Calculated properties

Formula & Space group & Case & Theory & Remark & Result \\
\hline
trigonal Ta$_{2}$Mo$_{3}$CrC$_{6}$ & P3m1 & - & HSE & - & average DOS within approximately ±0.4 eV of the Fermi level 0.328 states/eV per atom \\
HfTiNi2Ge4 & P4mm & Ta substituting for Hf, 1 in 4 & r²SCAN & - & average DOS within approximately ±0.4 eV of the Fermi level 0.644 states/eV per atom \\
tetragonal CrCuAl$_{2}$ & P4/mmm & - & optB88-vdW & - & average DOS within approximately ±0.4 eV of the Fermi level 0.581 states/eV per atom; spin polarisation near the Fermi level -2.06 %; largest local spin magnetic moment μ$_{spin}$ 1.591 Bohr magnetons \\
rhombohedral YScSe$_{2}$ & R$\bar{3}$m & point defect Te$_\text{Se}$, 1 in every 14 substituted & HSE & - & average DOS within approximately ±0.4 eV of the Fermi level 0.456 states/eV per atom \\
triclinic W$_{2}$TiMoTe$_{8}$ & P1 & - & HSE & - & average DOS within approximately ±0.4 eV of the Fermi level 0.310 states/eV per atom \\
tetragonal VRu$_{2}$Ga & P4$_{2}$/mmc & - & HLE17 & - & average DOS within approximately ±0.4 eV of the Fermi level 0.617 states/eV per atom \\
trigonal Zr$_{2}$O & P$\bar{3}$1m & neutral point defect V$_\text{O}$ (site 1 of 2), 27 atoms per supercell & HSEsol & doubtful: the average over energy may be far from the value at the Fermi level itself, and can even change the other way & average DOS within approximately ±0.4 eV of the Fermi level 0.336 states/eV per atom \\
hexagonal Ni$_{2}$PTe$_{2}$ & P6$_{3}$/mmc & - & r2SCAN-L & - & average DOS within approximately ±0.4 eV of the Fermi level 0.552 states/eV per atom \\
Co2AlSi2 & P-3m1 & Sn substituting for Co, 1 in 12 & GGA-PBEsol & - & average DOS within approximately ±0.4 eV of the Fermi level 0.265 states/eV per atom \\
Hf3Au5 & P4/mmm & neutral Au vacancy (site 3 of 3), 32-atom cell & AM05 & - & average DOS within approximately ±0.4 eV of the Fermi level 0.563 states/eV per atom \\
LaNiO3 & R-3c & - & PBEsol+SOC & - & average DOS within approximately ±0.4 eV of the Fermi level 0.442 states/eV per atom \\
tetragonal TiAl$_{2}$ & I4/mmm & point defect Pb$_\text{Al}$, 1 in every 18 substituted & GGA-PBEsol & - & average DOS within approximately ±0.4 eV of the Fermi level 0.619 states/eV per atom \\